Calculated properties

Formula & Symmetry & System & Method & Result \\
\hline
In3AlP2As2 & Pmm2 & substitutional Hg impurity at the In site (HgIn) (site 1 of 2), x_Hg = 16.7% & DFT (r2SCAN) & a-axis length 4.125 Å; b 8.290 Å; c-axis lattice parameter 5.964 Å; mean distance between the dopant and its 4 nearest neighbours 2.592 Å; volume change per atom -0.270 % \\
FeNi2 & I4/mmm & substitutional Ru impurity at the Fe site (RuFe), 1 in every 9 substituted & DFT (PBE) & a-axis length 2.520 Å; c-axis lattice parameter 10.66 Å; mean distance between the dopant and its 12 nearest neighbours 2.532 Å; volume change per atom 0.800 % \\